Calculated properties

HSE06 hybrid DFT run on Li2HfBr6 (P-31m) finished: theoretical least direct gap = 4.45 eV
HSE06 hybrid DFT run on CsBiP2S6 (P21) finished: theoretical least direct gap = 3.26 eV
r2SCAN meta-GGA run on LiMnP (P4/nmm) finished: theoretical least direct gap = 1.42 eV
r2SCAN+rVV10 run on HgPbCs2Cl6 (Fm-3m, #225) finished: theoretical least direct gap = 2.53 eV
HSE06 hybrid DFT run on Mo2RuSb7 (I4/mmm) finished: theoretical least direct gap = 0.88 eV
HSE06 hybrid DFT run on Sn2InRbSe6 (P1, #1) finished: theoretical least direct gap = 2.24 eV
HSE06 hybrid DFT run on lanthanum indium oxide (Cmcm, #63) finished: theoretical least direct gap = 4.33 eV
HSE06 hybrid DFT run on Ce3N4 (R-3m) finished: theoretical least direct gap = 2.30 eV
HSE06 hybrid DFT run on NaReO4 (I41/amd) finished: theoretical least direct gap = 5.80 eV, theoretical band gap with spin-orbit coupling = 5.79 eV, density = 4.72 g/cm³, energy above competing phases = 9 meV/atom [measured: NaReO4 (I41/a): density 5.24 g/cm³]
r2SCAN meta-GGA run on LiBeN (P21/c) finished: theoretical least direct gap = 3.48 eV
HSE06 hybrid DFT run on scheelite-type Mo2BiNaO8 (I-4, #82) finished: theoretical least direct gap = 4.21 eV
GGA-PBE run on K2Fe4O7 (P-31m) finished: theoretical least direct gap = 0.48 eV [measured: optical gap 1.44 eV (hexagonal, powder, from absorption edge wavelength, diffuse reflectance)]
HSE06 hybrid DFT run on Ca2TiGeO6 (R3) finished: theoretical least direct gap = 5.05 eV, density = 4.17 g/cm³, energy above competing phases = 88 meV/atom
HSE06 hybrid DFT run on PdCaO2 (C2/m, #12) finished: theoretical least direct gap = 3.56 eV
HSE06 hybrid DFT run on MnLiF3 (R3c, #161) finished: theoretical least direct gap = 5.70 eV
HSE06 hybrid DFT run on Ca(BF4)2 (P21) finished: theoretical least direct gap = 10.80 eV
GGA-PBE run on VBO4 (I-4) finished: theoretical least direct gap = 2.91 eV
r2SCAN+rVV10 run on CuRbSb2Te4 (P2_1/m, #11) finished: theoretical least direct gap = 0.67 eV
HSE06 hybrid DFT run on Al3ScC2O2 (P3m1, #156) finished: theoretical least direct gap = 2.36 eV
HSE06 hybrid DFT run on Ga2InRb (Imm2, #44) finished: theoretical least direct gap = 0.74 eV
HSEsol run on YAgSe2 (I41md) finished: theoretical least direct gap = 2.47 eV, density = 6.15 g/cm³, energy above competing phases = 47 meV/atom [measured: YAgSe2 (orthorhombic, AgErSe2 type, P212121): density 5.79 g/cm³ (X-ray density)]
r2SCAN+rVV10 run on orthorhombic barium dichloride finished: theoretical least direct gap = 5.46 eV
HSE06 hybrid DFT run on BOF (Pmc21) finished: theoretical least direct gap = 8.49 eV
r2SCAN+rVV10 run on CuCsTeSe2 (C2/c, #15) finished: theoretical least direct gap = 0.77 eV